DFT results

DFT (r2SCAN) gives trigonal Sc2NH (P3m1, #156) a formation enthalpy of -1.3 eV per atom.
r2SCAN+rVV10 gives orthorhombic HgGeTe (Imm2, #44) a formation enthalpy of 0.0 eV per atom.